DFT results

r2SCAN gives Sr2P2S6 (P2_1/c, #14) a shear modulus G of 17 GPa and a modulus of elasticity in tension of 43 GPa.
r2SCAN gives Fe2Rh5Si (Pbam, #55) a shear modulus G of 104 GPa and a modulus of elasticity in tension of 272 GPa.
r2SCAN predicts that CaRuGe (P4/nmm) has a shear modulus G of 43 GPa and a modulus of elasticity in tension of 106 GPa.
r2SCAN+D4 predicts that HfS3 (P21/m) has a shear modulus G of 26 GPa and a modulus of elasticity in tension of 64 GPa.
r2SCAN predicts that Ba3Ta2O8 (R-3m, #166) has a shear modulus G of 28 GPa and a modulus of elasticity in tension of 74 GPa.
r2SCAN+rVV10 gives half-Heusler HoPtSb a shear modulus G of 57 GPa and a modulus of elasticity in tension of 147 GPa.
r2SCAN+rVV10 predicts that Y2SnSe (I4_1/amd, #141) has a shear modulus G of 42 GPa and a modulus of elasticity in tension of 104 GPa.
r2SCAN+rVV10 predicts that Sc2TeS2 (Immm, #71) has a shear modulus G of 34 GPa and a modulus of elasticity in tension of 85 GPa.
r2SCAN gives zircon-type ScAsO4 (I4_1/amd, #141) a shear modulus G of 77 GPa and a modulus of elasticity in tension of 199 GPa.
r2SCAN predicts that NaNb2O4 (Pbcm) has a shear modulus G of 49 GPa and a modulus of elasticity in tension of 127 GPa.
r2SCAN predicts that In2Te2S (Cc, #9) has a shear modulus G of 12 GPa and a modulus of elasticity in tension of 29 GPa.
r2SCAN predicts that ZnAl4As4S (R3m) has a shear modulus G of 43 GPa and a modulus of elasticity in tension of 108 GPa.
r2SCAN gives WAl4 (Cm, #8) a shear modulus G of 84 GPa and a modulus of elasticity in tension of 207 GPa.
r2SCAN+rVV10 predicts that InSb4Se7 (P-3m1, #164) has a shear modulus G of 15 GPa and a modulus of elasticity in tension of 40 GPa.
r2SCAN gives B1 ScP a shear modulus G of 70 GPa and a modulus of elasticity in tension of 171 GPa.
r2SCAN gives Na2Y2O(BO3)2 (P2_1/c, #14) a shear modulus G of 50 GPa and a modulus of elasticity in tension of 130 GPa.
r2SCAN+rVV10 gives SrRhBi2 (Cmcm, #63) a shear modulus G of 23 GPa and a modulus of elasticity in tension of 61 GPa.
r2SCAN+rVV10 gives MgHgGe2P4 (I-4, #82) a shear modulus G of 37 GPa and a modulus of elasticity in tension of 96 GPa.
r2SCAN predicts that VCoGe (Pnma, #62) has a shear modulus G of 97 GPa and a modulus of elasticity in tension of 243 GPa.
r2SCAN predicts that CuHgSe2 (I-42d, #122) has a shear modulus G of 14 GPa and a modulus of elasticity in tension of 38 GPa.
r2SCAN+rVV10 gives As2Se3 (C2/m, #12) a shear modulus G of 20 GPa and a modulus of elasticity in tension of 49 GPa. Experiment gives As2Se3 (amorphous) a shear modulus of 6.87 GPa (glass, listed for glass transition range) and a Young's modulus of 18.5 GPa.
r2SCAN+rVV10 gives Zn2GeSe4 (I-42m, #121) a shear modulus G of 24 GPa and a modulus of elasticity in tension of 62 GPa.
r2SCAN+rVV10 predicts that Er7Au2Te2 (C2/m, #12) has a shear modulus G of 39 GPa and a modulus of elasticity in tension of 98 GPa.
r2SCAN gives Ag3AsSe4 (Pmn2_1, #31) a shear modulus G of 11 GPa and a modulus of elasticity in tension of 30 GPa.